{"formula": "monoclinic ZrO2", "sg": "P21/c", "case": "N on O's site next to interstitial F", "xc": "HSE06", "remark": "N_O–F_i(0) can rearrange into a lower defect; N_O–F_i can rearrange into a lower defect", "metastable (1+/0) level relative to the valence band maximum [eV]": 0.83, "metastable (1+/0) level's depth below the conduction band minimum [eV]": 4.38, "metastable (0/1-) level relative to the valence band maximum [eV]": 2.89, "metastable (0/1-) level's depth below the conduction band minimum [eV]": 2.31}
{"formula": "Cu3 Ta1 Te4 (111) surface", "sg": "P-43m", "case": "terminated by 3 Cu, with 3 Te beneath, from the bulk band edges", "xc": "HSE06", "electron affinity χ [eV]": 4.32}
{"formula": "Zn2SiO4-II", "case": "Li_{Zn} defect", "xc": "r2SCAN with HSE06 band edges", "remark": "further charges may be stable", "number of unpaired electrons in the 0 charge state": 1, "number of unpaired electrons in the -1 charge state": 0.00}
{"formula": "alpha-quartz SiO2", "sg": "P3221", "case": "C on O's site next to Zr on Si's site", "xc": "r2SCAN", "remark": "C_O–Zr_Si(-1) has rearranged away from the named sites", "Eb for (C_{O}-Zr_{Si}) (q = -1) formed from C_{O} (q = -1) + Zr_{Si} (q = 0) (positive means attraction) [eV]": 0.49}
{"formula": "m-HfO2", "case": "nearest-neighbor Cu_{i}–C_{O} pair", "xc": "HSE06", "remark": "the host may rearrange around C_O–Cu_i(+4); a level of C_O–Cu_i may be missing", "Eb for (C_{O}-Cu_{i}) (q = +4) formed from C_{O} (q = +3) + Cu_{i} (q = +1) (positive means attraction) [eV]": 0.11}
{"formula": "Ag1 S4 Sn2 Y1 (100) surface", "sg": "P2/m", "case": "terminated by a half layer of YSn, with 2 S beneath, from the bulk band edges", "xc": "r2SCAN", "electron affinity χ [eV]": 3.37}
{"formula": "C6H12N2O6P2Zn2", "sg": "P21/c", "case": "(011) surface, ending in half a plane of C over ONH3, from the bulk band edges", "xc": "r2SCAN+rVV10", "electron affinity χ [eV]": -0.12}
{"formula": "Ga2SbAs", "sg": "I-42d", "case": "(001) surface, ending in half a plane of Ga over SbAs, from the bulk band edges", "xc": "HSE06", "ionization energy [eV]": 4.71}
{"formula": "Hg3 S4 Zn1", "sg": "P-43m", "case": "Fe_{Zn} defect, under the most favorable growth conditions for the defect", "xc": "r2SCAN+rVV10 with HSE06 band edges", "formation energy at the VBM for charge state +1 [eV]": -0.65, "formation energy at the VBM for charge state 0 [eV]": 0.30, "formation energy at the VBM for charge state -1 [eV]": 2.20}
{"formula": "Cu3VSe4", "sg": "P-43m", "case": "interstitial V", "xc": "r2SCAN with HSE06 band edges", "remark": "further charges may be stable", "emission bandwidth at 300 K for electron capture by a center of charge +2 [eV]": 0.21}
{"formula": "Al1 Ga1 N2", "sg": "P3m1", "case": "Pm_{Ga} defect, under the most favorable growth conditions for the defect", "xc": "r2SCAN with HSE06 band edges", "formation energy at the VBM for charge state +1 [eV]": 2.16, "formation energy at the VBM for charge state 0 [eV]": 2.46}
{"formula": "B2 Mo2 Ru1", "sg": "Pnnm", "case": "isolated Al impurity", "xc": "r2SCAN", "remark": "it replaces Ru; with a chemical potential of 0.0 eV for the replaced atom", "heat of solution ΔH_sol from the pure element [eV]": -0.32}